First-principles data

| Crystal | Symmetry | Method | Remark | Calculated bandgap energy [eV] | experiment |
|---|---|---|---|---|---|
| InBF4 | Pmn21 | HSE06 | - | 5.4 | - |
| LaY₂ScS₆ | R3, no. 146 | HSE06 | - | 3.3 | - |
| Cd₅SeS₄ | R3m, no. 160 | HSE06 | - | 1.7 | - |
| CeAg2S3 | Cmmm | HSE06 | - | 0.7 | - |
| Cs₄PaU₃O₁₂ | Im-3m, no. 229 | HSE06 | - | 3.8 | - |
| Na₆CdSn₂ | C2/m, no. 12 | HSE06 | - | 0.0 | - |
| ErSCl | Pmmn, no. 59 | GW (G0W0 from r2SCAN) | 4f levels left out | 4.8 | - |
| orthorhombic GeS | Pnma | GW (G0W0 from r2SCAN) | - | 1.8 | band gap 1.65 eV |
| BaCaFe₄O₈ | P-31m, no. 162 | GW (G0W0 from r2SCAN) | - | 4.2 | - |
| RbAg₅Se₃ | P4/nbm, no. 125 | r²SCAN | - | 0.0 | - |
| LaSc₃Al₄ | Pmma, no. 51 | r²SCAN | - | 0.0 | - |
| Ca16Mg12Ga | Cm | r²SCAN | - | 0.0 | - |
| La₃WO₆(BO₃) | P6₃, no. 173 | HSE06 | - | 4.9 | - |
| C11H7BF9N3 | P21 | HSE06 | - | 5.1 | - |
| Rb₄Be₃O₅ | C2/c, no. 15 | HSE06 | - | 4.6 | - |
| NaCa₂GaF₈ | Cmmm, no. 65 | HSE06 | - | 8.6 | - |
| C₂₄H₁₀F₁₀Hg | P-1, no. 2 | HSE06 | - | 4.2 | - |
| CdAs2 | P41212 | HSE06 | - | 1.5 | CdAs2 (tetragonal, I4122): band gap 1.0 eV |
| defect antifluorite Li₆CoO₄ | - | HSE06 | - | 4.4 | - |
| Fr₂PdH₆ | Fm-3m, no. 225 | HSE06 | - | 4.4 | - |
| AgCu₂TaS₄ | P-42m, no. 111 | HSE06 | - | 2.8 | - |
| Mn₃FeSn₂(PO₄)₆ | P1, no. 1 | HSE06 | - | 1.4 | - |
| Ba₂NiAsN | P4/mmm, no. 123 | HSE06 | - | 0.0 | - |
| Sr₂PtSn₃ | Fmmm, no. 69 | r²SCAN | - | 0.0 | - |
| Cs₂CuVSe₄ | Fddd, no. 70 | r2SCAN+rVV10 | - | 1.2 | - |
| Rb₂MnVF₆ | Fm-3m, no. 225 | HSE06 | - | 3.6 | - |
| PdAuO2 | C2/m | HSE06 | - | 0.6 | - |
| Rb2Ba2US6 | C2/m | r2SCAN+rVV10 | - | 1.2 | - |
| K3InF7 | Cm | HSE06 | - | 3.4 | - |
| In₂CrF₄ | I4/mmm, no. 139 | HSE06 | - | 0.0 | - |
| Ce(TeO₃)₂ | P2₁/c, no. 14 | HSE06 | - | 2.7 | - |
| Cs₂VCl₆ | I4/mmm, no. 139 | HSE06 | - | 2.4 | - |